Calculated properties

With r2SCAN+rVV10, we obtain for ZrO<sub>2</sub> (Pca2₁) doped with Ge at 6.25% of the cation sublattice (ε = 0% (biaxial), (001) film, Zr<sub>30</sub>Ge<sub>2</sub>O<sub>64</sub> SQS supercell, uniform P reversal, oxygen moving across the cation planes via a Pbcm structure) (remark: not checked against measurements) a switching barrier E<sub>b</sub> of 150.7 meV per formula unit, an energy of the switched state relative to the initial state, with the dopant sites unchanged of 0.3 meV per formula unit and a spontaneous polarization P<sub>s</sub> (half the switched charge along c) of 77.2 μC cm⁻².

With r2SCAN+rVV10, we obtain for an inhibitor layer of butanethiol (bound by BuSH → C4H9S* + ½ H2) on clean (111) surface of copper (cell footprint 1.48 nm²) (remark: this method missed its lab check on layers' densities and losses) a ΔE<sub>rxn</sub> per added molecule, 0 → 0.7 nm⁻² of -1.59 eV, a ΔE<sub>rxn</sub> per added molecule, 0.7 → 1.3 nm⁻² of -1.50 eV, a ΔE<sub>rxn</sub> per added molecule, 1.3 → 2 nm⁻² of -1.69 eV, a ΔE<sub>rxn</sub> per added molecule, 2 → 2.7 nm⁻² of -1.58 eV, a ΔE<sub>rxn</sub> per added molecule, 2.7 → 3.4 nm⁻² of -1.62 eV and a ΔE<sub>rxn</sub> per added molecule, 3.4 → 4 nm⁻² of -1.67 eV.